FeMnGe (P-3m1) | r²SCAN | resistivity times mean free path along worst axis 18.5 ×10⁻¹⁶ Ω m² | spin polarisation of current 18 %
GaRu3Ti2 (P4/mmm) | r²SCAN | resistivity times mean free path along worst axis 15.0 ×10⁻¹⁶ Ω m²
GaIr5Ti4 (P4/mmm) | r²SCAN | resistivity times mean free path along worst axis 10.0 ×10⁻¹⁶ Ω m²
Ag4Mg2ScLa (R-3m) | r²SCAN | resistivity times mean free path along worst axis 16.7 ×10⁻¹⁶ Ω m²